{"compound": "acac* + N2H4* → Hacac* + NH2NH* on Ru(10-11)", "system": "Hacac: acetylacetone (enol), acac: acetylacetonate", "method": "harmonic transition-state theory on optB88-vdW//rev-vdW-DF2", "remark": "the same calculation in rev-vdW-DF2 missed its lab check on barriers; the barrier may be too low, as DFT didn't follow the whole path", "log10(kf/s⁻¹) at 200 °C, per site at unit coverages": 5.2, "log10(kf/s⁻¹) at 300 °C, per site at unit coverages": 6.5, "log10(kf/s⁻¹) at 400 °C, per site at unit coverages": 7.5, "base-10 logarithm of the per-site reverse rate constant in s⁻¹ at 300 °C and unit coverages": 6.5}
{"compound": "the reaction cyclo[C(CHCH)CHCHCHCHCH]* → cyclo[C(CHC)CHCHCHCHCH]* + H* on Mo(111)", "method": "harmonic transition-state theory on optB88-vdW//rev-vdW-DF2", "remark": "the same calculation in rev-vdW-DF2 missed its lab check on barriers", "log10 of the forward rate constant in s⁻¹ at 200 °C": 8.8, "log10 of the forward rate constant in s⁻¹ at 300 °C": 9.6, "log10 of the forward rate constant in s⁻¹ at 400 °C": 10.1, "base-10 logarithm of the per-site reverse rate constant in s⁻¹ at 300 °C and unit coverages": 4.0}
{"compound": "the reaction CHCHCHCCHC* + O* → CCHCHCCHC* + OH* on Rh(111)", "method": "harmonic transition-state theory on RPBE//rev-vdW-DF2", "log10(kf/s⁻¹) at 200 °C, per site at unit coverages": -0.2, "log10(kf/s⁻¹) at 300 °C, per site at unit coverages": 2.2, "log10(kf/s⁻¹) at 400 °C, per site at unit coverages": 3.9, "base-10 logarithm of the per-site reverse rate constant in s⁻¹ at 300 °C and unit coverages": 2.3}